{"compound": "vapor-phase conversion of SiHBr₃ and AlH₃ into SiH₂Br₂ and AlH₂Br by exchange of ligands", "method": "transition-state theory with Eckart tunneling on ωB97M-V//ωB97X-D3(BJ)", "remark": "not checked against measurements; overstated, as the saddle lies below the reactants", "log10 of the per-collision reaction probability at 100 °C in the high-pressure limit": -5.8, "log10 of the per-collision reaction probability at 200 °C in the high-pressure limit": -5.5, "log10 of the per-collision reaction probability at 300 °C in the high-pressure limit": -5.3, "log10 of the per-collision reaction probability at 400 °C in the high-pressure limit": -5.1}
{"compound": "gas-phase abstraction W((CH3)3CN)2(N(CH3)2)2 + CH3 → W(CH3C(CH2)(CH3)N)((CH3)3CN)(N(CH3)2)2 + CH4", "method": "transition-state theory with Eckart tunneling on ωB97M-V//ωB97X-D3(BJ)", "remark": "not checked against measurements", "log10 of the per-collision reaction probability at 100 °C in the high-pressure limit": -10.2, "log10 of the per-collision reaction probability at 200 °C in the high-pressure limit": -9.1, "log10 of the per-collision reaction probability at 300 °C in the high-pressure limit": -8.4, "log10 of the per-collision reaction probability at 400 °C in the high-pressure limit": -7.8}
{"compound": "gas-phase oxidative addition CuCp + SiH4 → CuH(SiH3)Cp", "method": "transition-state theory with Eckart tunneling on ωB97M-V//ωB97X-D3(BJ)", "remark": "this method missed its lab check on rates; part of the path wasn't followed, so the barrier may be higher; needs a change of spin, so may be far slower; may be far slower at low pressure; a path in another spin may be far faster", "log10 of the per-collision reaction probability at 100 °C for the triplet pathway in the high-pressure limit": -30.2, "log10 of the per-collision reaction probability at 200 °C for the triplet pathway in the high-pressure limit": -24.2, "log10 of the per-collision reaction probability at 300 °C for the triplet pathway in the high-pressure limit": -20.3, "log10 of the per-collision reaction probability at 400 °C for the triplet pathway in the high-pressure limit": -17.5}
{"compound": "the gas-phase oxidative addition NbCp(CO)3 + CH3OH → NbH(CH3O)Cp(CO)3", "method": "transition-state theory with Eckart tunneling on ωB97M-V//ωB97X-D3(BJ)", "remark": "this method missed its lab check on rates; may be far slower at low pressure", "log10 of the per-collision reaction probability at 100 °C in the high-pressure limit": -11.0, "log10 of the per-collision reaction probability at 200 °C in the high-pressure limit": -9.9, "log10 of the per-collision reaction probability at 300 °C in the high-pressure limit": -9.2, "log10 of the per-collision reaction probability at 400 °C in the high-pressure limit": -8.6}
{"compound": "gas-phase oxidative addition of SiH₂Cl₂ to the iridium complex Ir(hfac)(CO)₂, yielding IrH(SiHCl₂)(hfac)(CO)₂", "system": "hfac: hexafluoroacetylacetonate", "method": "transition-state theory with Eckart tunneling on ωB97M-V//ωB97X-D3(BJ)", "remark": "this method missed its lab check on rates; may be far slower at low pressure", "log10 of the per-collision reaction probability at 100 °C in the high-pressure limit": -12.7, "log10 of the per-collision reaction probability at 200 °C in the high-pressure limit": -11.3, "log10 of the per-collision reaction probability at 300 °C in the high-pressure limit": -10.4, "log10 of the per-collision reaction probability at 400 °C in the high-pressure limit": -9.7}
{"compound": "the gas-phase addition MoOCl3 + HI → Mo(OH)Cl3I", "method": "transition-state theory with Eckart tunneling on ωB97M-V//ωB97X-D3(BJ)", "remark": "not checked against measurements; may be far slower at low pressure", "log10 of the per-collision reaction probability at 100 °C in the high-pressure limit": -12.6, "log10 of the per-collision reaction probability at 200 °C in the high-pressure limit": -11.0, "log10 of the per-collision reaction probability at 300 °C in the high-pressure limit": -9.9, "log10 of the per-collision reaction probability at 400 °C in the high-pressure limit": -9.1}
{"compound": "gas-phase protolysis TaH3Cp2 + CH3CH2OH → TaH3(CH3CH2O)Cp + CpH", "method": "transition-state theory with Eckart tunneling on ωB97M-V//ωB97X-D3(BJ)", "remark": "this method missed its lab check on rates; part of the path wasn't followed, so the barrier may be higher", "log10 of the per-collision reaction probability at 100 °C in the high-pressure limit": -23.7, "log10 of the per-collision reaction probability at 200 °C in the high-pressure limit": -19.9, "log10 of the per-collision reaction probability at 300 °C in the high-pressure limit": -17.3, "log10 of the per-collision reaction probability at 400 °C in the high-pressure limit": -15.5}
{"compound": "gas-phase proton-transfer reaction HfH₂(CH₃O)₂ + H₂ → HfH₃(CH₃O) + CH₃OH", "method": "transition-state theory with Eckart tunneling on ωB97M-V//ωB97X-D3(BJ)", "remark": "this method missed its lab check on rates; in ωB97M-V at 300 °C it's limited by the products' separation, so only an upper bound", "log10 of the per-collision reaction probability at 100 °C in the high-pressure limit": -26.7, "log10 of the per-collision reaction probability at 200 °C in the high-pressure limit": -20.9, "log10 of the per-collision reaction probability at 300 °C in the high-pressure limit": -17.3, "log10 of the per-collision reaction probability at 400 °C in the high-pressure limit": -15.1}
{"compound": "the gas-phase ligand exchange MoH2Cl2 + BH3 → MoH3Cl + BH2Cl", "method": "transition-state theory with Eckart tunneling on ωB97M-V//ωB97X-D3(BJ)", "remark": "not checked against measurements; in ωB97M-V at 300 °C it's limited by the products' separation, so only an upper bound; overstated, as the saddle lies below the reactants; the pair may be trapped as a complex", "log10 of the per-collision reaction probability at 100 °C in the high-pressure limit": -6.9, "log10 of the per-collision reaction probability at 200 °C in the high-pressure limit": -5.4, "log10 of the per-collision reaction probability at 300 °C in the high-pressure limit": -4.4, "log10 of the per-collision reaction probability at 400 °C in the high-pressure limit": -3.8}
{"compound": "the gas-phase protolysis SiHCl(OH)2 + H2O → SiH(OH)3 + HCl", "method": "transition-state theory with Eckart tunneling on ωB97M-V//ωB97X-D3(BJ)", "remark": "this method missed its lab check on rates", "log10 of the per-collision reaction probability at 100 °C in the high-pressure limit": -13.5, "log10 of the per-collision reaction probability at 200 °C in the high-pressure limit": -11.8, "log10 of the per-collision reaction probability at 300 °C in the high-pressure limit": -10.6, "log10 of the per-collision reaction probability at 400 °C in the high-pressure limit": -9.8}
{"compound": "reaction of GaF₃ with SiHCl₃ to form Ga(SiCl₃)F₂ and HF in the gas phase", "method": "transition-state theory with Eckart tunneling on ωB97M-V//ωB97X-D3(BJ)", "remark": "not checked against measurements", "log10 of the per-collision reaction probability at 100 °C in the high-pressure limit": -22.9, "log10 of the per-collision reaction probability at 200 °C in the high-pressure limit": -19.1, "log10 of the per-collision reaction probability at 300 °C in the high-pressure limit": -16.6, "log10 of the per-collision reaction probability at 400 °C in the high-pressure limit": -14.8}
{"compound": "the gas-phase protolysis Cu(P(CH3)3)Cp + CH3OH → Cu(P(CH3)3)(CH3O) + CpH", "method": "transition-state theory with Eckart tunneling on ωB97M-V//ωB97X-D3(BJ)", "remark": "this method missed its lab check on rates", "log10 of the per-collision reaction probability at 100 °C in the high-pressure limit": -14.4, "log10 of the per-collision reaction probability at 200 °C in the high-pressure limit": -12.6, "log10 of the per-collision reaction probability at 300 °C in the high-pressure limit": -11.3, "log10 of the per-collision reaction probability at 400 °C in the high-pressure limit": -10.4}
{"compound": "the gas-phase ligand exchange BBr3 + Al(CH3)2Cl → BBr2Cl + Al(CH3)2Br", "method": "transition-state theory with Eckart tunneling on ωB97M-V//ωB97X-D3(BJ)", "remark": "not checked against measurements; overstated, as the saddle lies below the reactants", "log10 of the per-collision reaction probability at 100 °C in the high-pressure limit": -2.9, "log10 of the per-collision reaction probability at 200 °C in the high-pressure limit": -3.5, "log10 of the per-collision reaction probability at 300 °C in the high-pressure limit": -3.9, "log10 of the per-collision reaction probability at 400 °C in the high-pressure limit": -4.1}
{"compound": "gas-phase proton-transfer reaction Hf(CH₃O)₃I + HI → Hf(CH₃O)₂I₂ + CH₃OH", "method": "transition-state theory with Eckart tunneling on ωB97M-V//ωB97X-D3(BJ)", "remark": "this method missed its lab check on rates", "log10 of the per-collision reaction probability at 100 °C in the high-pressure limit": -4.9, "log10 of the per-collision reaction probability at 200 °C in the high-pressure limit": -4.8, "log10 of the per-collision reaction probability at 300 °C in the high-pressure limit": -4.8, "log10 of the per-collision reaction probability at 400 °C in the high-pressure limit": -4.7}
{"compound": "vapor-phase conversion of RhCl₃ and SiH₂Cl₂ into RhHCl₂ and SiHCl₃ by exchange of ligands", "method": "transition-state theory with Eckart tunneling on ωB97M-V//ωB97X-D3(BJ)", "remark": "not checked against measurements; in ωB97M-V at 300 °C it's limited by collisions, so only an upper bound; a ground state's spin is unsure; needs a change of spin, so may be far slower; overstated, as the saddle lies below the reactants; a second search found a slower path, over a saddle", "log10(k_∞/k_coll) at 100 °C on the singlet surface": 0.0, "log10(k_∞/k_coll) at 200 °C on the singlet surface": 0.0, "log10(k_∞/k_coll) at 300 °C on the singlet surface": -0.2, "log10(k_∞/k_coll) at 400 °C on the singlet surface": -0.7}
{"compound": "the gas-phase protolysis Cu(iPr-amd) + (CH3)2NNH2 → Cu(CH3N(CH3)NH) + HiPr-amd", "system": "HiPr-amd: N,N'-diisopropylacetamidine, iPr-amd: N,N'-diisopropylacetamidinate", "method": "transition-state theory with Eckart tunneling on ωB97M-V//ωB97X-D3(BJ)", "remark": "this method missed its lab check on rates; in ωB97M-V at 300 °C it's limited by the products' separation, so only an upper bound; overstated, as the saddle lies below the reactants", "log10 of the per-collision reaction probability at 100 °C in the high-pressure limit": -6.7, "log10 of the per-collision reaction probability at 200 °C in the high-pressure limit": -5.2, "log10 of the per-collision reaction probability at 300 °C in the high-pressure limit": -4.2, "log10 of the per-collision reaction probability at 400 °C in the high-pressure limit": -3.4}